Calculated properties

scandium copper silicide (Sc3CuSi3) in C2/m | DFT-r2SCAN | Im ε_inter at ħω = 3 eV 13 | Im ε_inter at ħω = 5 eV 10
scandium nickel phosphide (Sc3Ni6P5) in Pmmn | DFT-r2SCAN | scandium 3d density of states at the Fermi energy per eV per scandium atom 0.57 | nickel 3d density of states at the Fermi energy per eV per nickel atom 0.61 | phosphorus 3p density of states at the Fermi energy per eV per phosphorus atom 0.33